DFT results

monoclinic Zn3Fr2F8 [C2/m] | r²SCAN | electric field gradient Vzz at Fr -40.3 ×10²¹ V/m² | asymmetry parameter η of the Fr EFG tensor 0.34
Cs2CeAc2S6 [C2/m] | r2SCAN+rVV10 | electric field gradient Vzz at Ac 20.6 ×10²¹ V/m² | asymmetry parameter η of the Ac EFG tensor 0.07
orthorhombic AgYLa2 [Imm2] | r²SCAN | electric field gradient Vzz at Y 10.1 ×10²¹ V/m² | asymmetry parameter η of the Y EFG tensor 0.24 | electric field gradient Vzz at Ag -4.42 ×10²¹ V/m² | asymmetry parameter η of the Ag EFG tensor 0.34
trigonal NiS2O6F2 [P-3] | r2SCAN+U+rVV10 | electric field gradient Vzz at Ni -0.28 ×10²¹ V/m² | asymmetry parameter η of the Ni EFG tensor 0.00 | absolute value of the nuclear quadrupole coupling constant of nickel 1.09 MHz | frequency of the uppermost Ni NQR line 0.545 MHz | electric field gradient Vzz at S 7.79 ×10²¹ V/m² | asymmetry parameter η of the S EFG tensor 0.00
C14 Zn2Ti | r²SCAN | electric field gradient Vzz at Ti -0.14 ×10²¹ V/m² | asymmetry parameter η of the Ti EFG tensor 0.00 | absolute value of the nuclear quadrupole coupling constant of titanium 0.846 MHz | frequency of the uppermost Ti NQR line 0.181 MHz
Li3AtCl2 [Imm2] | r²SCAN | electric field gradient Vzz at At -17.5 ×10²¹ V/m² | asymmetry parameter η of the At EFG tensor 0.99 | electric field gradient Vzz at Cl -1.46 ×10²¹ V/m² | asymmetry parameter η of the Cl EFG tensor 0.86 | absolute value of the nuclear quadrupole coupling constant of chlorine 2.88 MHz | frequency of the uppermost Cl NQR line 1.61 MHz
triclinic FeMnLa2O6 [P-1] | r2SCAN+U | electric field gradient Vzz at La 8.06 ×10²¹ V/m² | asymmetry parameter η of the La EFG tensor 0.27 | absolute value of the nuclear quadrupole coupling constant of lanthanum 40.2 MHz | frequency of the uppermost La NQR line 8.54 MHz | electric field gradient Vzz at Mn 0.77 ×10²¹ V/m² | asymmetry parameter η of the Mn EFG tensor 0.36
Na2BiS3 [P-1] | r²SCAN | electric field gradient Vzz at Bi -34.7 ×10²¹ V/m² | asymmetry parameter η of the Bi EFG tensor 0.99 | absolute value of the nuclear quadrupole coupling constant of bismuth 354 MHz | frequency of the uppermost Bi NQR line 54.1 MHz
monoclinic PdMg2Ca8 [C2/m] | r²SCAN | electric field gradient Vzz at Mg -0.50 ×10²¹ V/m² | asymmetry parameter η of the Mg EFG tensor 0.44 | absolute value of the nuclear quadrupole coupling constant of magnesium 2.42 MHz | frequency of the uppermost Mg NQR line 0.702 MHz | electric field gradient Vzz at Pd -9.32 ×10²¹ V/m² | asymmetry parameter η of the Pd EFG tensor 0.15
triclinic MnKRbS3 [P-1] | r2SCAN+rVV10 | electric field gradient Vzz at Rb 3.06 ×10²¹ V/m² | asymmetry parameter η of the Rb EFG tensor 0.10 | absolute value of the nuclear quadrupole coupling constant of rubidium 9.89 MHz | frequency of the uppermost Rb NQR line 4.95 MHz | electric field gradient Vzz at K 1.18 ×10²¹ V/m² | asymmetry parameter η of the K EFG tensor 0.98
NiV2O6·4H2O [C2/c] | r2SCAN+U | electric field gradient Vzz at Ni -6.00 ×10²¹ V/m² | asymmetry parameter η of the Ni EFG tensor 0.69 | absolute value of the nuclear quadrupole coupling constant of nickel 23.5 MHz | frequency of the uppermost Ni NQR line 12.7 MHz | electric field gradient Vzz at V -4.85 ×10²¹ V/m² | asymmetry parameter η of the V EFG tensor 0.23
tetragonal NbNa2PN4 [I-4] | r²SCAN | electric field gradient Vzz at N 2.86 ×10²¹ V/m² | asymmetry parameter η of the N EFG tensor 0.27 | absolute value of the nuclear quadrupole coupling constant of nitrogen 1.41 MHz | frequency of the uppermost N NQR line 1.15 MHz